{"compound": "Ti3NbIn2N2", "space_group": "P3m1", "system": "(10-11) surface", "method": "r2SCAN meta-GGA", "surface energy per unit area [J m⁻²]": 1.64}